Q: What does optB86b-vdW give for tetradymite-type Hf2PTe2?
A: The mass density is 8.77 g/cm³, the energy relative to the most stable decomposition products is -23 meV/atom and the DOS at the Fermi level is 0.34 per eV per atom.

Q: What does r²SCAN give for Mg2HgIn in I4/mmm (treated as non-magnetic)?
A: The mass density is 7.00 g/cm³, the atomization energy per atom is 1.73 eV atom⁻¹ and the DOS at the Fermi level is 0.34 per eV per atom.

Q: What does r²SCAN give for CrSeI in P42/mmc?
A: The mass density is 5.35 g/cm³, the energy relative to the most stable decomposition products is 36 meV/atom and the atomization energy per atom is 3.15 eV atom⁻¹.

In the lab, Mg2NF (I41/amd) shows a density of 3.07 g/cm³ (tetragonal, X-ray density, powder X-ray diffraction).
Q: What does r2SCAN+D3 give for L-Mg2NF?
A: The mass density is 3.15 g/cm³ and the energy relative to the most stable decomposition products is 0 meV/atom.

Q: What does PBE give for YBiTe in P4/nmm?
A: The mass density is 7.80 g/cm³, the energy relative to the most stable decomposition products is -5 meV/atom, the atomization energy per atom is 4.06 eV atom⁻¹ and the DOS at the Fermi level is 0.21 per eV per atom.

Q: What does r²SCAN give for CsGaO2 in I-42d?
A: The mass density is 5.46 g/cm³ and the energy relative to the most stable decomposition products is -124 meV/atom.

Measurements on NaN3 (R-3m) find a density of 1.85 g/cm³ (298 K).
Task: estimate the r²SCAN result for NaN3 in I-4m2.
Answer: mass density 1.44 g/cm³, energy relative to the most stable decomposition products 74 meV/atom and atomization energy per atom 3.92 eV atom⁻¹

Q: What does r2SCAN+rVV10 give for LiAu2I3 in Fmmm?
A: The mass density is 6.85 g/cm³, the energy relative to the most stable decomposition products is 74 meV/atom and the atomization energy per atom is 2.68 eV atom⁻¹.

Task: estimate the r²SCAN result for CsScO2 in Pna21.
Answer: mass density 4.14 g/cm³, energy relative to the most stable decomposition products -20 meV/atom and atomization energy per atom 5.52 eV atom⁻¹

As measured, HgGa2Te4 (tetragonal defect chalcopyrite type, I-4) has a density of 6.42 g/cm³ (directly measured density).
Q: What does r²SCAN give for HgGa2Te4 in P-42c?
A: The mass density is 6.14 g/cm³ and the atomization energy per atom is 2.53 eV atom⁻¹.

Task: estimate the r²SCAN result for Ti6AgCd in Pm-3.
Answer: mass density 6.11 g/cm³, energy relative to the most stable decomposition products 69 meV/atom, atomization energy per atom 3.98 eV atom⁻¹ and DOS at the Fermi level 0.99 per eV per atom

Q: What does r²SCAN give for ruthenarsenite (RuAs)?
A: The mass density is 9.60 g/cm³, the energy relative to the most stable decomposition products is 32 meV/atom, the atomization energy per atom is 4.89 eV atom⁻¹ and the DOS at the Fermi level is 0.17 per eV per atom.